First-principles data

Nb$_4$BaO$_6$ [P4/mmm] by linear response in r²SCAN -> electron-phonon coupling λ in r2SCAN 0.26
Pd$_3$B [Pnma] by linear response in r²SCAN -> electron-phonon coupling λ in r2SCAN 0.28
γ-Nb$_4$N$_3$ [I4/mmm] by linear response in r²SCAN -> electron-phonon coupling λ in r2SCAN 0.88
AlTa$_2$C MAX phase [P6$_3$/mmc] by linear response in r²SCAN -> electron-phonon coupling λ in r2SCAN 0.31